bare Mo(110), reaction RuCp2 → C10H9Ru* + H* (by C-H scission; RuCp2 = bis(cyclopentadienyl)ruthenium), 1.12 nm² cell by r²SCAN+rVV10 (remark: not checked against measurements) -> reaction energy (from the separated reactants to the adsorbed products) -4.34 eV